Computed values

CoNi2Ga3 in P4/mmm was studied in r2SCAN meta-GGA (remark: without LO-TO splitting), where its highest zone-center phonon equals 239 cm-1.

Mg3Y in Pm-3m was studied in DFT (PBEsol), where its volume equals 25 Å³/atom.

YNiAl2 in Cmcm was studied in DFT (PBEsol) (remark: doubtful: the average over energy may be far from the value at the Fermi level itself, and can even change the other way), where its density of states within about 0.2 eV of the Fermi level equals 0.466 states/eV per atom.

TaNbV4 in F-43m (on the lattice of ZrNbV4) was studied in MACE-MPA-0 (machine-learned potential) (remark: without LO-TO splitting), where its highest zone-center phonon equals 223 cm-1.

Co8N in Fm-3m (+4.5% shear strain between [001] and [110]) was studied in DFT (PBEsol), where its lowest optical phonon at the zone centre (negative if imaginary) equals 108.2 cm⁻¹.

Within HSE06 hybrid DFT, Cs2KOI in P4/mmm (remark: doubtful: the cell and its end members may not have kept one structure) is found to have an energy of mixing from K3OI and Cs3OI in the Pm-3m structure of 12.91 meV/atom.

Na2InBiCl6 in R3 was studied in r2SCAN meta-GGA, where its hole mass (harmonic mean over directions) equals 1.730 m_e.

Within HSE06 hybrid DFT, TiMo3 in Fm-3m is found to have a density of states within about 0.2 eV of the Fermi level of 0.709 states/eV per atom and a mean Fermi velocity of 6.359 10⁵ m/s.

Li2MgHgF6 in R3 (+1% uniaxial strain along [0001]) was studied in DFT (PBEsol) (remark: without LO-TO splitting), where its highest zone-center phonon equals 436 cm-1.

Within PET-OMAD-S (machine-learned potential), In2P2S2Te5Se in P1 (+0.5% uniaxial strain along [010]) is found to have a volume of 30 Å³/atom.

Ta4W3 in P6/mmm was studied in DFT (PBEsol), where its resistivity at 300 K equals 30 μΩ cm.

Within SevenNet-0 (machine-learned potential), BaTiAs2 in P63/mmc (+1.2% biaxial strain in the (0001) plane) is found to have a lowest optical phonon at the zone centre (negative if imaginary) of 50.89 cm⁻¹.

Zr2Si in I4/mcm (+0.8% biaxial strain in the (001) plane) was studied in DFT (PBEsol), where its lowest optical phonon at the zone centre (negative if imaginary) equals 146.0 cm⁻¹.

NaMnSb in P4/nmm was studied in HLE17, where its magnetic moment equals 0.0 μB/atom.

Sr2CuAgF8 in Fmmm was studied in DFT (PBEsol), where its shear modulus (Hill average) equals 25.25 GPa, its Young's modulus (Hill average) equals 67.15 GPa, its highest zone-centre vibration of the computed cell equals 464.2 cm⁻¹, its Poisson's ratio (Hill average) equals 0.330, its longitudinal speed of sound in a polycrystal equals 4.600 km/s and its transverse speed of sound in a polycrystal equals 2.320 km/s.

CsLiMnTe2 in I-4m2 was studied in SevenNet-0 (machine-learned potential) (remark: not the ground state), where its formation energy equals -0.8 eV/atom.

Within DFT (PBEsol), BaNiAs2 in Cmcm is found to have a lowest optical phonon at the zone centre (negative if imaginary) of 66.49 cm⁻¹.

CaAgZnSi2 in I-4m2 was studied in DFT-LDA, where its formation energy equals -0.4 eV/atom.

Within HSE06+D3(BJ), ZnSb2Se in R3m is found to have a formation energy of -0.3 eV/atom.

Within r2SCAN meta-GGA, CaSc2Pt3 in P4/mmm is found to have a lattice constant a of 3.316 Å, a lattice constant c of 10.28 Å, a density of 10.50 g/cm³ and a mean distance to the nearest neighbour of 2.832 Å.

Within r2SCAN meta-GGA, GaAlN2 in P3m1 is found to have a formation energy of -1.2 eV/atom.

K3Ta2AsO9 in P-3m1 was studied in r2SCAN+D3(BJ)-ATM (remark: without LO-TO splitting), where its highest zone-center phonon equals 911 cm-1.

HP1-SiS2 in P21/c (+2.4% uniaxial strain along [010], other dimensions held) was studied in r2SCAN meta-GGA, where its calculated band gap equals 3.7 eV.

Within PBEsol+SOC, MgSc2Ag in Fm-3m is found to have a volume of 21 Å³/atom.